Computed values

Q: What does ωB97M-V/SMD//B3LYP-D4 give for the aqueous cleavage of the Hf-O bond of Hf(OH)3-OAl(OH)2(H2O) (a cluster model of doped or mixed HfO2) by acid hydrolysis with H3O⁺ (1 M etchant, +3 explicit H2O, hydrolytic cleavage) (remark: this method missed its lab check; includes the metal's uptake of water; the metal may hold too few waters; forms with a further bridge, which can be much lower, were left out)?
A: The E_el(reactant complex) − E_el(separated reactants) is -168.4 kJ mol⁻¹, the classical barrier height for Hf–O bond rupture relative to separated reactants is -133.4 kJ mol⁻¹ and the electronic energy of the exit-channel complex relative to the separated-reactant asymptote is -152.4 kJ mol⁻¹.

Task: estimate the ωB97M-V/SMD//B3LYP-D4 result for rupture of the silicon–oxygen bond of the low-k organosilicate model compound Si(CH3)2(OH)-OSiH3 by H3PO4 in an aqueous medium (adduct-free direct pathway, 1 M etchant, 3 added explicit waters) (remark: this method missed its lab check).
Answer: E_el(reactant complex) − E_el(separated reactants) -46.3 kJ mol⁻¹, electronic energy of the transition state relative to the separated reactants (Si-O forms, Si-O breaks and 2 H transfers) 30.3 kJ/mol and electronic energy of the exit-channel complex relative to the separated-reactant asymptote -45.4 kJ mol⁻¹

Q: What does ωB97M-V/SMD//B3LYP-D4 give for the reaction in which H2O2 in water oxidizes the germanium–silicon bond of the SiGe model cluster Ge(OH)3-SiH3 (with 3 extra water molecules treated explicitly, 1 mol L⁻¹ etchant, oxidation via a multistep mechanism) (remark: this method missed its lab check)?
A: The E_el(reactant complex) − E_el(separated reactants) is -43.5 kJ mol⁻¹, the electronic energy of TS1 (Si–O bond formation and 2 H transfers) relative to the separated reactants is 13.9 kJ mol⁻¹, the electronic energy of the first intermediate relative to the separated reactants (with the bond whole) is 6.6 kJ/mol, the E_elec(TS2, Ge–Si breaking and H transfer) − E_elec(separated reactants) is 13.4 kJ mol⁻¹, the electronic energy of the second intermediate relative to the separated reactants (with the bond broken and nothing in its place) is -73.6 kJ/mol and the electronic energy of the third transition state relative to the separated reactants (Si-O forms and H transfer) is -26.3 kJ/mol.

Q: What does ωB97M-V/SMD//B3LYP-D4 give for the aqueous cleavage of the Si-O bond of SiH2(OSiH3)-OSiH3 (a cluster model of hydrogen silsesquioxane) by water (helped by H3PO4) (associative attack at 1 molar etchant, with 3 more water molecules included explicitly) (remark: this method missed its lab check)?
A: The E_el(reactant complex) − E_el(separated reactants) is -32.5 kJ mol⁻¹, the electronic energy of TS1 (Si–O bond formation and 3 H transfers) relative to the separated reactants is 25.6 kJ mol⁻¹, the electronic energy of the adduct intermediate relative to the separated reactants is 6.0 kJ mol⁻¹, the E_elec(TS2, Si–O breaking and H transfer) − E_elec(separated reactants) is 11.7 kJ mol⁻¹ and the electronic energy of the exit-channel complex relative to the separated-reactant asymptote is -26.8 kJ mol⁻¹.

Task: estimate the ωB97M-V/SMD//B3LYP-D4 result for the splitting of the germanium–oxygen bond in GeH3-OH by the joint action of HF and the H3O⁺ cation in water (microsolvated by 3 additional H2O, c(preassociated etchant) = 1 mol/L, associative path) (remark: this method missed its lab check).
Answer: E_el(reactant complex) − E_el(separated reactants) -45.2 kJ mol⁻¹, ΔE_elec of TS1 (Ge–F formation, H transfer) vs. separated reactants -37.8 kJ mol⁻¹, electronic energy of the adduct intermediate relative to the separated reactants -53.3 kJ mol⁻¹, second-step (Ge–O bond scission) transition-state electronic energy relative to the reactants at infinite separation -48.4 kJ mol⁻¹ and electronic energy of the exit-channel complex relative to the separated-reactant asymptote -57.0 kJ mol⁻¹

Task: estimate the ωB97M-V/SMD//B3LYP-D4 result for the aqueous cleavage of the Si-N bond of Si(OSiH3)2(OH)-NHSiH3 (a cluster model of silicon oxynitride) by OH⁻ (3 further explicit waters, etchant at 1 mol/L, associative path) (remark: this method missed its lab check).
Answer: E_el(reactant complex) − E_el(separated reactants) -84.4 kJ mol⁻¹, ΔE_elec of TS1 (Si–O formation, H transfer) vs. separated reactants -43.6 kJ mol⁻¹, ΔE_el (separated reactants → INT1 adduct) -90.2 kJ mol⁻¹, second-step (H transfer) transition-state electronic energy relative to the reactants at infinite separation -44.8 kJ mol⁻¹, electronic energy of the second intermediate (adduct) relative to the isolated reactants -55.5 kJ mol⁻¹ and electronic energy of TS3 (Si–N bond cleavage and H transfer) relative to separated reactants -55.3 kJ mol⁻¹

Task: estimate the ωB97M-V/SMD//B3LYP-D4 result for the aqueous oxidation of the Ge-Si bond of GeH(GeH3)2-SiH3 (a cluster model of SiGe) by HO2⁻ (3 further explicit waters, etchant at 1 mol/L, multistep oxidation) (remark: this method missed its lab check).
Answer: E_el(reactant complex) − E_el(separated reactants) -28.7 kJ mol⁻¹, ΔE_elec of TS1 (Si-O formation) vs. separated reactants -31.5 kJ mol⁻¹, electronic energy of the first intermediate relative to the separated reactants (with the bond whole) -45.2 kJ/mol, electronic energy of the second intermediate relative to the separated reactants (with the bond broken and nothing in its place) -55.3 kJ/mol, electronic energy of the third transition state relative to the separated reactants (Ge-O forms and O-O breaks) -9.2 kJ/mol and electronic energy of the exit-channel complex relative to the separated-reactant asymptote -472.6 kJ mol⁻¹

Task: estimate the ωB97M-V/SMD//B3LYP-D4 result for Si-Si oxidation in the SiH(OH)2-SiH3 silicon cluster model by H2O2(aq) (with 3 extra water molecules treated explicitly, 1 mol L⁻¹ etchant, oxidation via a multistep mechanism) (remark: this method missed its lab check).
Answer: E_el(reactant complex) − E_el(separated reactants) -44.4 kJ mol⁻¹, electronic energy of TS1 (Si–O bond formation and 3 H transfers) relative to the separated reactants 28.7 kJ mol⁻¹, electronic energy of the adduct intermediate relative to the separated reactants -11.3 kJ mol⁻¹, electronic energy of the second transition state relative to the separated reactants (Si-O forms, Si-Si breaks, O-O breaks and 2 H transfers) 40.4 kJ/mol and electronic energy of the exit-channel complex relative to the separated-reactant asymptote -602.0 kJ mol⁻¹